monoclinic SnBe<sub>8</sub>Si<sub>8</sub>Sb<sub>15</sub> (C2); HSEsol; computed bandgap: 0.00 eV
monoclinic SrAl<sub>4</sub>O<sub>7</sub> (strontium dialuminate) (C2/c); HSE06 hybrid DFT; computed bandgap: 5.59 eV; vs observed: SrAl4O7 (C2/c): optical gap 5.11 eV (powder, doped with 15% Dy3+, combustion synthesis, UV absorption)
tetragonal copper indium aluminum sulfide Cu<sub>2</sub>InAlS<sub>4</sub> (I-4); r2SCAN meta-GGA; computed bandgap: 1.17 eV
tetragonal Mg<sub>5</sub>Te<sub>4</sub>S (I-4); r2SCAN+rVV10; computed bandgap: 3.04 eV